ion-pair production in the gas phase (e + SbH2Cl → SbH2⁺ + Cl⁻ + e) by PBE0-D3(BJ)//ωB97X-D3(BJ) (remark: not checked against measurements) -> thermochemical threshold energy at 0 K 8.42 eV
the gas-phase dissociative ionization e⁻ + SiH3(Me-amd) → SiH3⁺ + Me-amd + 2 e⁻, Me-amd: N,N'-dimethylacetamidinato by B2GP-PLYP-D3(BJ)//ωB97X-D3(BJ) (remark: not checked against measurements) -> thermochemical threshold energy at 0 K 12.01 eV
I⁻ production by DEA to gas-phase FeI2 with FeI as the neutral fragment by PBE0-D3(BJ)//ωB97X-D3(BJ) (remark: not checked against measurements; a ground state's spin is unsure) -> thermochemical threshold energy at 0 K 0.42 eV
I⁻ production by DEA to gas-phase ZrCl3I with ZrCl3 as the neutral fragment by B2GP-PLYP-D3(BJ)//ωB97X-D3(BJ) (remark: not checked against measurements) -> thermochemical threshold energy at 0 K 0.64 eV
the gas-phase dissociative ionization e⁻ + ZrCpMe2 → ZrCpMe + CH3⁺ + 2 e⁻ by CCSD(T)//ωB97X-D3(BJ) (remark: not checked against measurements) -> thermochemical threshold energy at 0 K 12.79 eV
the gas-phase dissociative electron attachment e⁻ + SnH2(OH2) → SnH(OH2)⁻ (as loosely held pieces) + H by PBE0-D3(BJ)//ωB97X-D3(BJ) (remark: not checked against measurements) -> thermochemical threshold energy at 0 K 1.38 eV
the gas-phase dissociative electron attachment e⁻ + Ta(SH)3 → Ta(SH)2 + SH⁻ by CCSD(T)//ωB97X-D3(BJ) (remark: not checked against measurements; a ground state's spin is unsure; the neutral has a lower form) -> thermochemical threshold energy at 0 K 1.62 eV
gas-phase dissociative ionization e⁻ + MoCl4(NCMe)2 → MoCl3(NCMe)2 + Cl⁺ + 2 e⁻, NCMe: acetonitrile by PBE0-D3(BJ)//ωB97X-D3(BJ) (remark: not checked against measurements) -> thermochemical threshold energy at 0 K 15.87 eV
the gas-phase dissociative electron attachment e⁻ + GeClI2 → GeClI + I⁻ by r2SCAN-D4//ωB97X-D3(BJ) (remark: not checked against measurements) -> thermochemical threshold energy at 0 K -1.87 eV
the gas-phase dissociative ionization e⁻ + Si(OH)2(OMe) → Si(OH)2⁺ + OCH3 + 2 e⁻ by ωB97M-V//ωB97X-D3(BJ) (remark: not checked against measurements) -> thermochemical threshold energy at 0 K 11.74 eV
the gas-phase dissociative electron attachment e⁻ + ZrCl(OMe)3 → ZrCl(OMe)2 + OCH3⁻ by r2SCAN-D4//ωB97X-D3(BJ) (remark: not checked against measurements) -> thermochemical threshold energy at 0 K 3.28 eV
gas-phase ion-pair formation e⁻ + SnH2Ph → SnH2⁺ (as loosely held pieces) + Ph⁻ + e⁻ by ωB97M-V//ωB97X-D3(BJ) (remark: not checked against measurements) -> thermochemical threshold energy at 0 K 8.76 eV
the gas-phase dissociative electron attachment e⁻ + AsCl → As + Cl⁻ by ωB97M-V//ωB97X-D3(BJ) (remark: not checked against measurements) -> thermochemical threshold energy at 0 K -0.41 eV
gas-phase dissociative ionization e⁻ + MoOCl(OEt) → MoCl(OEt) + O⁺ + 2 e⁻ by CCSD(T)//ωB97X-D3(BJ) (remark: not checked against measurements; some of this molecule's thresholds have a large triples correction) -> thermochemical threshold energy at 0 K 20.36 eV
ion-pair production in the gas phase (e + TaH5 → TaH4⁺ + H⁻ + e) by PBE0-D3(BJ)//ωB97X-D3(BJ) (remark: not checked against measurements) -> thermochemical threshold energy at 0 K 9.90 eV
gas-phase dissociative ionization e⁻ + ZrMe4 → ZrMe3 + CH3⁺ + 2 e⁻ by ωB97M-V//ωB97X-D3(BJ) (remark: not checked against measurements) -> thermochemical threshold energy at 0 K 12.97 eV